Simulation summary

HSE06 run on monoclinic IGZO (space group P2/m, no. 10), Os_{Ga} center, Ga and Zn ordered in rows, charge 0, spin 3/2, about Cs symmetry, nucleus: Os with 5 O at 1.95 to 2.22 Å, part of the defect and with the most spin (remark: transition-metal guests' couplings missed their lab check; much of the isotropic part may be the PAW potential's error; the PAW potential made test molecules' isotropic parts too large; the orbital term is left out, and may be large; the isotropic part lacks core polarization; in a test radical the isotropic part was over 25% off the all-electron value) finished: ¹⁸⁹Os A-tensor principal component of least magnitude = 1.21 MHz, principal ¹⁸⁹Os hyperfine coupling constant (second largest in magnitude) = 54.8 MHz, ¹⁸⁹Os A-tensor principal component (largest in magnitude) = -67.3 MHz